Calculated properties

DFT-r2SCAN run on monoclinic ordered Ba2AsCl0.5I0.5 (space group P2/m, #10), Se-for-Cl substitution, 1/4 substitution finished: substitutional energy = 1.4 eV
BEEF-vdW run on tetragonal Hf1 Rh6 Sb1 (space group P4/mmm, #123), Ag-for-Rh substitution (site 2 of 2), 1/24 substitution (remark: doubtful: it includes the strain energy of another functional's geometry) finished: substitutional energy = 1.1 eV
r²SCAN+rVV10 run on orthorhombic In3 Sr5 (space group Fmmm, #69), Sn-for-In substitution (site 1 of 3), 1/12 substitution finished: substitutional energy = -0.9 eV
DFT-PBEsol run on tetragonal Ir1 Nb1 Ni1 Zn1 (space group I-4m2, #119), Pt-for-Ni substitution, 1/8 substitution finished: substitutional energy = -0.6 eV
r²SCAN+rVV10 run on orthorhombic barium orthosilicate (space group Pnma, #62), Cr-for-Si substitution, 1/4 substitution finished: substitutional energy = 3.5 eV
optB86b-vdW run on kyanite (Al2SiO5), Pt-for-Al substitution (site 4 of 4), 1/8 substitution (remark: doubtful: it includes the strain energy of another functional's geometry) finished: substitutional energy = 8.8 eV
vdW-DF-cx run on C40 tantalum disilicide (space group P6422, #181), La-for-Ta substitution, 1/18 substitution (remark: doubtful: it includes the strain energy of another functional's geometry) finished: substitutional energy = 3.5 eV
BLYP run on SrLa2SnO6 (space group P21/c), Al substituting for Sn, 1 in 4 (remark: doubtful: it includes the strain energy of another functional's geometry) finished: substitutional energy = -2.5 eV
DFT-PBEsol run on monoclinic Ag4 Cd1 Ge2 S7 (space group Cc, #9), Cl-for-S substitution (site 6 of 7), 1/14 substitution finished: substitutional energy = 0.2 eV
r²SCAN+D3(BJ)-ATM run on Ti3Se (space group P1), Te substituting for Se, 1 in 8 finished: substitutional energy = 1.3 eV
DFT-r2SCAN run on gittinsite (CaZrSi2O7), Sb-for-Si substitution, 1/6 substitution finished: substitutional energy = 6.8 eV
TM run on monoclinic Ca3 La1 Pt8 (space group Cm, #8), Y-for-Ca substitution (next to 4 Ca and 12 Pt), 1/9 substitution (remark: doubtful: it includes the strain energy of another functional's geometry) finished: substitutional energy = -0.7 eV
DFT-HSE06 run on InGaPAs (space group P-4m2), Sb substituting for P (next to 4 In), 1 in 8 (remark: doubtful: it includes the strain energy of another functional's geometry) finished: substitutional energy = 0.7 eV
DFT-HSE06 run on tetragonal Au2 Nb2 V1 (space group I4/mmm, #139), Mo-for-vanadium substitution, 1/5 substitution finished: substitutional energy = -0.2 eV
PET-OMAD-S (machine-learned potential) run on cubic perovskite strontium metasilicate, Ca-for-Sr substitution, 1/8 substitution finished: substitutional energy = -0.3 eV
r²SCAN+SOC run on Sc2Pd (space group Fd-3m), Mg substituting for Sc (14-fold site), 1 in 16 finished: substitutional energy = 0.3 eV
SevenNet-0 (machine-learned potential) run on tetragonal diplatinum silicide (space group I4/mmm, #139), In-for-Pt substitution, 1/16 substitution (remark: doubtful: it relaxed to a cell whose proportions differ from the given one's by over 8%) finished: substitutional energy = 1.4 eV
OFR2 run on orthorhombic As4 Ca2 Nb1 Ni3 (space group C222, #21), La-for-Ca substitution, 1/6 substitution (remark: doubtful: it includes the strain energy of another functional's geometry) finished: substitutional energy = -0.8 eV
DFT-r2SCAN run on monoclinic Au1 Cl2 I1 Rb4 (space group P2/m, #10), O-for-Cl substitution (site 2 of 2), 1/8 substitution finished: substitutional energy = 3.2 eV
DFT-r2SCAN run on orthorhombic ordered Na2AgP0.5Sb0.5 (space group Amm2, #38), Si-for-Sb substitution, 1/4 substitution finished: substitutional energy = 2.2 eV
HSE06+D3(BJ) run on trigonal ordered Sn0.8Ge0.2S0.8Se1.2 (space group P3m1, #156), Si-for-Sn substitution (site 2 of 4), 1/12 substitution (remark: doubtful: it includes the strain energy of another functional's geometry) finished: substitutional energy = 0.0 eV
DFT-PBEsol run on orthorhombic Ga1 I3 Na2 (space group Immm, #71), Br-for-I substitution (site 2 of 2), 1/27 substitution finished: substitutional energy = -0.4 eV
rev-vdW-DF2 run on trigonal As2 Ge2 Te5 (space group P-3m1, #164), Cd-for-Ge substitution, 1/8 substitution finished: substitutional energy = -0.4 eV
DFT-HSE06 run on tetragonal pentamolybdenum trisilicide (space group I4/mcm, #140), Ge-for-Si substitution (next to 8 Mo and 2 Si), 1/18 substitution (remark: doubtful: it includes the strain energy of another functional's geometry) finished: substitutional energy = 1.0 eV